Calculated properties

According to r²SCAN+U, Cu<sub>3</sub>Be<sub>4</sub>Al<sub>5</sub>O<sub>16</sub> [P-1] (remark: the magnetic order is undecided) has a maximum local magnetic moment of 1.01 Bohr magnetons, a magnetization of 0.10 T and a lowest energy among non-FM spin configurations, referenced to FM of -1 meV per magnetic atom.

At the hybrid DFT (HSE06) level, MoSi2P4 [R3m] shows a calculated energy band gap of 0.9 eV.

According to r²SCAN+rVV10, Sc<sub>3</sub>Ta<sub>3</sub>Ru<sub>8</sub>Sn<sub>2</sub> [Pm-3m] has a shear modulus of 119 GPa and a Young's modulus E of 303 GPa.

At the hybrid DFT (HSE06) level, K<sub>2</sub>NaAs [P6<sub>3</sub>/mmc] shows a total magnetic moment per atom of 0.0 μB per atom.

At the r²SCAN+rVV10 level, a (2 1 1)-oriented surface of TlLaMgTeO<sub>6</sub> [P4/nmm] shows a surface formation energy of 1.2 J/m2.

According to DFT (r2SCAN), ordered ZrCoGa<sub>1.5</sub>Al<sub>3.5</sub> [I4mm] has a mean atomic volume of 16 Å^3/atom.

According to r²SCAN+rVV10, the (211) surface of LiGaSe2 [I-42d] has a surface formation energy of 0.7 J/m2.

At the DFT (r2SCAN) level, the (101) surface of Zn23PdO24 [C2/m] shows a surface formation energy of 0.8 J/m2.

According to DFT (r2SCAN), a (0 0 1)-oriented surface of Sr<sub>9</sub>Ge<sub>2</sub>S<sub>8</sub> [P2] has a surface formation energy of 0.4 J/m2.

At the DFT (r2SCAN) level, a (1 0 0)-oriented surface of Zr<sub>3</sub>Pt<sub>2</sub>CuIn<sub>2</sub>Sb [I-4m2] shows a surface formation energy of 1.8 J/m2.

According to DFT (r2SCAN), Rh<sub>4</sub>ZnGa<sub>2</sub>Bi [I4/mmm] has a calculated energy band gap of 0.0 eV.

At the DFT (r2SCAN) level, a (3 3 1)-oriented surface of Lu<sub>2</sub>AgZn [Fm-3m] shows a work function of 3.4 eV.

At the a learned potential, on slabs that it relaxed and DFT didn't level, 2H-ZnSe shows a weighted surface energy ⟨γ⟩ from the Wulff construction (slabs optimised with an ML potential, not with DFT) of 0.59 J/m2, a percentage area of the dominant form in the equilibrium habit, from slabs optimised with a machine-learned interatomic potential and not DFT of 29 %, a flatness of the Wulff construction from slabs optimized with a machine-learned interatomic potential and not with DFT of 1, an elongation of the Wulff construction from slabs optimized with a machine learning interatomic potential but not with DFT of 1.63 and a Wulff shape sphericity (MLIP-relaxed slabs, no DFT relaxation) of 0.92.

According to a hydrogen-like model (on r²SCAN's band mass), B at the Si position (BSi) in MgBeSi<sub>2</sub>As<sub>4</sub> [I-4] (remark: a hydrogen-like estimate) has a deepest defect level measured from the nearest band edge of 0.07 eV and an acceptor ionization energy ΔE<sub>A</sub> from the valence band edge of 0.07 eV.

At the r²SCAN+rVV10 level, Tl<sub>2</sub>CuVSe<sub>4</sub> [C2] shows a mean atomic volume of 26 Å^3/atom.

According to DFT (r2SCAN), Zr<sub>3</sub>C [R-3m] has an E<sub>form</sub> of -0.5 eV atom⁻¹.

At the DFT (r2SCAN) level, MnO [P6<sub>3</sub>/mmc] shows a maximum local magnetic moment of 3.97 Bohr magnetons, a magnetization of 0.00 T and a lowest energy among non-FM spin configurations, referenced to FM of -151 meV per magnetic atom. Experimentally, MnO (Fm-3m) has an ordered moment of 4.79 μB (for Mn).

At the r²SCAN, from the Fermi surface level, L12 TiAl<sub>3</sub> shows a mean plasma frequency of 6.05 eV.

According to DFT (r2SCAN), ScVO<sub>4</sub> [P-1] has an E<sub>form</sub> of -3.1 eV atom⁻¹.

At the DFT (r2SCAN) level, SrMgO<sub>2</sub> [Pnma] shows a mean atomic volume of 13 Å^3/atom.

At the DFT (r2SCAN) level, a (1 1 4)-oriented surface of Ta<sub>3</sub>Ru<sub>8</sub>Al<sub>5</sub> [P4/mmm] shows a work function of 4.7 eV.

At the r²SCAN+U level, Ga3CrO6 [P-4m2] shows a calculated energy band gap of 2.7 eV.

According to r²SCAN+DMFT at 600 K with a fixed double counting, paramagnetic, Nb<sub>2</sub>Fe<sub>3</sub>Co<sub>9</sub>P<sub>7</sub> [P-6] (double counting: fixed, kelvin: 600) has a DMFT gap in the paramagnetic phase of 0.0 eV.

According to hybrid DFT (HSE06), RaSn<sub>2</sub>O<sub>5</sub> [P-1] has an E<sub>form</sub> of -2.0 eV atom⁻¹.